## Sc2Sb2STe5, sheet
r²SCAN results
remark: doubtful
conduction band minimum below the vacuum level: 4.3 eV

## orthorhombic BaZnO₂ (space group Pna2₁), (100)-oriented surface, 6.3 Å film
GAM results
conduction band minimum below the vacuum level: 1.3 eV

## monoclinic ordered Mg₀.₅Cd₀.₂₅Zn₀.₂₅O (space group Cm), (010)-oriented surface, 8.3 Å film
r2SCAN+rVV10 results
conduction band minimum below the vacuum level: 3.7 eV

## monoclinic SrAuSbTe₃ (space group P2₁/m), (010)-oriented surface, 8.8 Å film
r²SCAN results
conduction band minimum below the vacuum level: 3.7 eV

## trigonal Mg₂MnI₆ (space group P3̄1m), sheet, 2 layers
SCAN+rVV10 results
conduction band minimum below the vacuum level: 3.5 eV

## Mg2CdZnSe4 (space group P3m1), (11-20) surface, 8.3 Å film
r²SCAN results
conduction band minimum below the vacuum level: 3.5 eV

## RhBr3 (space group C2/m), sheet, 3 layers
r²SCAN results
conduction band minimum below the vacuum level: 4.7 eV

## rutile-type SiO₂, (001)-oriented surface, 9.4 Å film
LDA results
conduction band minimum below the vacuum level: 4.3 eV
lab value: SiO2 (amorphous): electron affinity = 0.9 eV (300 K, approximate)

## trigonal CsPbTlBr₆ (space group P312), (112̄0)-oriented surface, 7.5 Å film
PBEsol results
conduction band minimum below the vacuum level: 4.8 eV

## vacancy-ordered double perovskite Rb₂PdBr₆, (110)-oriented surface, 7.3 Å film
HISS results
conduction band minimum below the vacuum level: 5.3 eV

## Mg₂TaN₃, (100) film, about 10 Å thick ({11-20} on the underlying hexagonal axes)
PBEsol results
conduction band minimum below the vacuum level: 2.1 eV

## K2MgGeSe4, (100) film, about 12 Å thick (on the ordered crystal's own axes), with Te for the outermost Se
HSEsol results
conduction band minimum below the vacuum level: 3.8 eV

## rhombohedral Li₂CaAg₂As₂ (space group R3̄m), (112̄0)-oriented surface, 11.0 Å film
HSE06 results
conduction band minimum below the vacuum level: 4.1 eV

## Ge (space group P43212), (100) surface, 11.9 Å film, hydrogen-capped
rMS-RPBEl results
conduction band minimum below the vacuum level: 3.7 eV

## rhombohedral ordered Hg₀.₇₅Zn₀.₂₅Se₀.₅Te₀.₅ (space group R3m), (112̄0)-oriented surface, 11.0 Å film
GAM results
conduction band minimum below the vacuum level: 4.4 eV

## monoclinic ordered GaTe₀.₂₅Se₀.₂₅S₀.₅ (space group Pm), sheet, 1 layer
r2SCAN+D3(BJ)-ATM results
remark: doubtful
conduction band minimum below the vacuum level: 3.6 eV